Computed values

r2SCAN-L run on Cu3Mg (Pm-3m) finished: E_form = -0.05 eV/atom
DFT-PBEsol run on Na2LiCa6N3Te3 (C2/m) finished: E_form = -1.07 eV/atom
r2SCAN+rVV10 run on Ni6Au2SnPb11 (Pm) finished: E_form = 0.04 eV/atom
PBEsol+SOC run on Sc2Rh4TlAl (P4/mmm) (remark: doubtful: it includes the strain energy of another functional's geometry) finished: E_form = -0.83 eV/atom